Computed values

- Y3CTe [Cmcm]: PBEsol unit-cell parameter a 3.815 Å, b-axis lattice constant 12.30 Å, c-axis lattice parameter 9.625 Å
- hexagonal Ru<sub>7</sub>B<sub>3</sub> [P6<sub>3</sub>mc, hexagonal], P-for-B substitution, with 8.33% phosphorus: r2SCAN unit-cell parameter a 7.505 Å, c-axis lattice parameter 4.730 Å, mean dopant–neighbour distance over the 6 closest atoms 2.266 Å, atomic volume change ΔΩ/Ω<sub>0</sub> 1.495 %